r²SCAN+rVV10 gives Y8Pt3AsTe4 (R-3m) a states at Fermi level with spin-orbit coupling of 0.59 per eV per atom.